First-principles data

compound; space group; theory; volume per atom [Å³/atom]
Y₂AlO₄Cl; Pbcm, no. 57; r²SCAN+rVV10; 13.8
Ca2C3; Pa-3; r2SCAN meta-GGA; 16.6